Calculations on diamond cubic Si in No. 227 with PET-OMat, Reuss's bound at 300 K, on a structure that the potential relaxed and DFT didn't yield a bulk modulus K of 85 GPa. In the lab, it shows a bulk modulus of 98 GPa (cubic diamond, 298 K).
Calculations on gamma′-Ni$_3$Al with RPBE yield a formation energy from the elements of -0.4 eV/atom. When it is measured, the formation enthalpy is -37.6 kcal/mol (Cu3Au type).